Calculated properties

LuInCr2O8 in P-3m1, trigonal by PBEsol => volume 17 Å³/atom
Co2AuSn4 in R-3m, rhombohedral, at p = 10 GPa by PET-OMat-S (machine-learned potential) => volume 18 Å³/atom
Cs4NaLiB2P4 in Cm, monoclinic by LDA => volume 28 Å³/atom
Ti4CN3 in Cmmm, orthorhombic, -0.8% strain applied along the [010] axis by GFN1-xTB (tight binding) => volume 9 Å³/atom
In7GaP5As3 in P3m1, trigonal by PBEsol => volume 26 Å³/atom
Ti7W6O30 in P3, trigonal by vdW-DF3-opt1 => volume 12 Å³/atom
Co6TiSi4 in P-6m2, at 8 GPa by PBEsol => volume 11 Å³/atom
Sr3Ag2Zn2P4 in P-3m1, trigonal by PET-OMat-S (machine-learned potential) => volume 23 Å³/atom